First-principles data

Calculations on B on Ga's site next to In on Ga's site in wurtzite GaN in P63mc (charge 0, C1 symmetry) with HSE06 at r2SCAN's lattice (remark: the defect has a further local mode, which wasn't calculated) yield a mean B–N distance (defect B to 3 N neighbours) of 1.648 Å.